Compound	Symmetry	Theory	Lattice constant a [Å]	Lattice constant c [Å]	Density [g/cm³]	Mean distance to the nearest neighbour [Å]
Cu6SnGe	P-6m2	r2SCAN	5.389	4.213	8.972	2.584